r2SCAN+rVV10 predicts that ZrSiSe (001) deposited on TiGe2 (010) has a work of interfacial separation of 0.500 J m-2, a minimum atom–atom distance between film and substrate of 2.66 Å and a ΔΦ (ZrSiSe relative to TiGe2) of 0.263 eV.